First-principles data

triclinic C₇H₅NO₅ (P-1), (100) biaxial strain, ε_∥ = +1.6%, ε_⊥ = 0 by HSE06+D3 => calculated electronic band gap 3.7 eV
tetragonal Ir₂CoAl₃ (P4/mmm) by r2SCAN meta-GGA => calculated electronic band gap 0.0 eV
orthorhombic C₆H₅I₂N (P2₁2₁2₁), (010) biaxial strain, ε_∥ = +2%, ε_⊥ = 0 by HSE06+D3(BJ) => calculated electronic band gap 3.8 eV
orthorhombic Sr₂In₂S₅ (Ima2) by GW (G0W0 from r2SCAN) => calculated electronic band gap 1.6 eV
Sc9Al3O2 (P-3m1) by HSE06 hybrid DFT => calculated electronic band gap 0.0 eV
tetragonal CuMo₈ (I4/mmm), in the TiMo₈ lattice by GGA-PBEsol => calculated electronic band gap 0.0 eV
monoclinic RbNaAg₂Se₂ (C2/m) by GW (G0W0 from r2SCAN) => calculated electronic band gap 3.4 eV
Mo2W5 (R-3m) by r2SCAN meta-GGA => calculated electronic band gap 0.0 eV
trigonal GeSi₅ (P3m1), [11-20] axis strained uniaxially by -1.2% by B3LYP => calculated electronic band gap 1.5 eV
Ti5Al2C3 (R-3m), +1% uniaxial strain along [11-20] by HISS => calculated electronic band gap 0.0 eV
trigonal ZrHfSnS₆ (P3m1) by DFT-LDA => calculated electronic band gap 0.6 eV
As2Te3 (R-3c), on the lattice of Sb2Te3 by r2SCAN meta-GGA => calculated electronic band gap 0.4 eV; vs measured: unstrained As2Te3 (C2/m): band gap = 1.0 eV (298 K)
orthorhombic Co₃Rh₃Pt₂ (Pmm2), in the Fe₃Co₃Pt₂ lattice by GGA-PBEsol => calculated electronic band gap 0.0 eV
orthorhombic In₄GaAs₃Sb₂ (Imm2), ε_biax = +2.25% in the (010) plane by OFR2 => calculated electronic band gap 0.0 eV
orthorhombic yttrium orthoaluminate (Pnma), ε_biax = +3% in the (100) plane by HSE06 hybrid DFT => calculated electronic band gap 7.0 eV
hexagonal AlB₂Sb₃ (P6₃mc) by DFT-LDA => calculated electronic band gap 0.0 eV
rhombohedral Ni₄ZnO₈ (R-3m) by PBEsol+DMFT => calculated electronic band gap 0.4 eV
triclinic Zr₂Mo₃WO₁₆ (P1), ε_biax = -0.5% in the (001) plane by HSE06 hybrid DFT => calculated electronic band gap 4.4 eV
orthorhombic WVSe₄ (Cmm2), in the WMoSe₄ lattice by rev-vdW-DF2 => calculated electronic band gap 0.0 eV
CoAg7 (Fm-3m), on the lattice of CoPd7 by HSE06 hybrid DFT => calculated electronic band gap 0.0 eV
orthorhombic lead metaniobate (Pmma) by r2SCAN meta-GGA => calculated electronic band gap 2.1 eV
rhombohedral LaCdPS (R-3m) by HSE06 hybrid DFT => calculated electronic band gap 1.2 eV
hexagonal Hf₄AuGeC₂ (P-6m2), ε_biax = +3% in the (0001) plane by r2SCAN meta-GGA => calculated electronic band gap 0.0 eV
TiSiO4 (Pmmm) by HSE06 hybrid DFT => calculated electronic band gap 2.9 eV
triclinic Al₂SSeTe (P1), P1-ordered, unlike-pair fraction 52% by r2SCAN50 => calculated electronic band gap 4.9 eV
trigonal TiNbSnS₆ (P-31c) by DFT-LDA => calculated electronic band gap 0.0 eV
BaYCu2Si2 (P-3m1), on the lattice of BaYCu2Ge2 by HSE06 hybrid DFT => calculated electronic band gap 0.0 eV
ZrV2SiC4 (P3m1), on the lattice of ZrMo2SiC4 by MS-PBEl => calculated electronic band gap 0.0 eV
spinel zinc gallate (Fd-3m) by r2SCAN meta-GGA => calculated electronic band gap 3.2 eV
triclinic C₄H₁₂F₄O₂Te₂Ge₂ (P-1), at p = 4.5 GPa by r2SCAN+rVV10+SOC => calculated electronic band gap 3.3 eV
tetragonal Sr₂InBi₅ (I4/mmm), in the Ca₂InBi₅ lattice by HSE06 hybrid DFT => calculated electronic band gap 0.0 eV
tetragonal Y₂Ga₂Ge₂N (I4/mmm), at p = 5 GPa by r2SCAN meta-GGA => calculated electronic band gap 0.0 eV